First-principles data

Au6GaSb (Pmm2) by PET-OMAD-S (machine-learned potential) (remark: doubtful: it relaxed to a cell whose proportions differ from the given one's by over 8%) -> G_VRH 12.41 GPa, Young's modulus (Voigt–Reuss–Hill average) 36.01 GPa, isotropic Poisson ratio (VRH) 0.451, longitudinal sound speed in the polycrystalline material 2.949 km s⁻¹, polycrystalline transverse sound velocity 0.880 km s⁻¹, ΘD (elastic) 114.4 K
C2 Hf1 N2 Ta3 (P3m1) by SevenNet-l3i5 (machine-learned potential) -> G_VRH 94.06 GPa, Young's modulus (Voigt–Reuss–Hill average) 252.9 GPa, elastic stiffness coefficient c11 394.4 GPa, elastic stiffness coefficient c12 171.1 GPa, elastic stiffness coefficient c13 208.0 GPa, elastic stiffness coefficient c33 498.7 GPa
C1 N5 V6 (P2/m) by PET-MAD-S 1.6 (machine-learned potential) -> G_VRH 123.7 GPa, Young's modulus (Voigt–Reuss–Hill average) 322.8 GPa, isotropic Poisson ratio (VRH) 0.305, longitudinal sound speed in the polycrystalline material 8.448 km s⁻¹, polycrystalline transverse sound velocity 4.473 km s⁻¹, ΘD (elastic) 724.2 K
cubic perovskite YAlO3 by PBEsol -> G_VRH 147.4 GPa, Young's modulus (Voigt–Reuss–Hill average) 360.0 GPa, elastic stiffness coefficient c11 403.3 GPa, elastic stiffness coefficient c12 121.5 GPa, elastic stiffness coefficient c44 151.9 GPa
B3 In1 Sb4 (R3m) by PET-OMAD-S (machine-learned potential) -> G_VRH 19.65 GPa, Young's modulus (Voigt–Reuss–Hill average) 53.54 GPa, elastic stiffness coefficient c11 129.6 GPa, elastic stiffness coefficient c12 39.50 GPa, elastic stiffness coefficient c13 42.76 GPa, elastic stiffness coefficient c33 83.96 GPa
S3 Se1 Zn4 (P3m1) by Stillinger-Weber (force field) -> G_VRH 28.46 GPa, Young's modulus (Voigt–Reuss–Hill average) 76.71 GPa, elastic stiffness coefficient c11 120.3 GPa, elastic stiffness coefficient c12 64.08 GPa, elastic stiffness coefficient c13 63.23 GPa, elastic stiffness coefficient c33 133.9 GPa
Al1 C2 Cr4 Sn1 (P-6m2) by PET-OMat-S (machine-learned potential) -> G_VRH 67.85 GPa, Young's modulus (Voigt–Reuss–Hill average) 175.7 GPa, elastic stiffness coefficient c11 247.4 GPa, elastic stiffness coefficient c12 77.41 GPa, elastic stiffness coefficient c13 94.96 GPa, elastic stiffness coefficient c33 253.8 GPa
Ca2 Mn1 O6 Ti1 (P4/mmm) by PET-OMat-S (machine-learned potential) -> G_VRH 103.2 GPa, Young's modulus (Voigt–Reuss–Hill average) 255.6 GPa, elastic stiffness coefficient c11 307.3 GPa, elastic stiffness coefficient c12 114.4 GPa, elastic stiffness coefficient c13 80.35 GPa, elastic stiffness coefficient c33 303.1 GPa
Ga3PAs2 (P3m1), on the lattice of In3PAs2 by PET-MAD-S 1.6 (machine-learned potential) -> G_VRH 31.89 GPa, Young's modulus (Voigt–Reuss–Hill average) 66.97 GPa, elastic stiffness coefficient c11 68.82 GPa, elastic stiffness coefficient c12 4.15 GPa, elastic stiffness coefficient c13 1.44 GPa, elastic stiffness coefficient c33 71.55 GPa
O1 Zn1 (P63mc) by rigid-ion Morse (force field) -> G_VRH 38.71 GPa, Young's modulus (Voigt–Reuss–Hill average) 107.0 GPa, elastic stiffness coefficient c11 208.1 GPa, elastic stiffness coefficient c12 141.4 GPa, elastic stiffness coefficient c13 110.0 GPa, elastic stiffness coefficient c33 227.2 GPa [measured: O1 Zn1 (hexagonal, P63mc): Young's modulus = 122 GPa (polycrystal, 293 K); O1 Zn1 (zincite, P63mc): shear modulus = 44.2 GPa (polycrystal, 298 K, 99% dense, ultrasonic interferometry)]
anatase-type SnO2 by PBEsol -> G_VRH 50.93 GPa, Young's modulus (Voigt–Reuss–Hill average) 137.7 GPa, elastic stiffness coefficient c11 297.9 GPa, elastic stiffness coefficient c12 72.71 GPa, elastic stiffness coefficient c13 114.5 GPa [measured: SnO2 (P42/mnm): shear modulus = 101.7 GPa, Young's modulus = 263 GPa (298 K)]
Co1 Mg1 O3 (R-3) by r2SCAN+rVV10 -> G_VRH 96.14 GPa, Young's modulus (Voigt–Reuss–Hill average) 247.7 GPa, elastic stiffness coefficient c11 351.7 GPa, elastic stiffness coefficient c12 159.7 GPa, elastic stiffness coefficient c13 114.1 GPa, elastic stiffness coefficient c33 292.2 GPa
Ge1 Li8 O6 (R-3) by SevenNet-l3i5+D3(BJ) (machine-learned potential) -> G_VRH 67.25 GPa, Young's modulus (Voigt–Reuss–Hill average) 165.6 GPa, elastic stiffness coefficient c11 191.6 GPa, elastic stiffness coefficient c12 68.75 GPa, elastic stiffness coefficient c13 51.48 GPa, elastic stiffness coefficient c33 198.1 GPa
Lu1 Nb1 O4 (P21) by MACE-MPA-0 (machine-learned potential) -> G_VRH 79.92 GPa, Young's modulus (Voigt–Reuss–Hill average) 208.8 GPa, isotropic Poisson ratio (VRH) 0.306, longitudinal sound speed in the polycrystalline material 6.115 km s⁻¹, polycrystalline transverse sound velocity 3.232 km s⁻¹, ΘD (elastic) 469.8 K
Mo1 N2 Nb1 (P3m1) by MACE-MPA-0 (machine-learned potential) -> G_VRH 21.40 GPa, Young's modulus (Voigt–Reuss–Hill average) 61.85 GPa, elastic stiffness coefficient c11 235.1 GPa, elastic stiffness coefficient c12 166.2 GPa, elastic stiffness coefficient c13 147.4 GPa, elastic stiffness coefficient c33 292.5 GPa
Nb1 O8 Ti3 (C222) by SevenNet-l3i5 (machine-learned potential) -> G_VRH 35.10 GPa, Young's modulus (Voigt–Reuss–Hill average) 97.89 GPa, isotropic Poisson ratio (VRH) 0.394, longitudinal sound speed in the polycrystalline material 6.978 km s⁻¹, polycrystalline transverse sound velocity 2.914 km s⁻¹, ΘD (elastic) 426.3 K